We ran r2SCAN on Sc2Cr3O12 (P213) and found that its density is 2.46 g/cm^3, its signed distance to the hull of all other phases (positive above) is 5 meV/atom and its atomisation energy per atom is 5.51 eV/atom.